Simulation summary

At the MACE-MPA-0 (machine-learned potential) level, NiSiAs (F-43m) shows a formation energy from the elements of -0.11 eV/atom. In the lab, ZnS (sphalerite, F-43m) shows a formation enthalpy of -202.92 kJ/mol (298.15 K). According to WC, 15R-zinc sulphide has a formation energy from the elements of -0.76 eV/atom.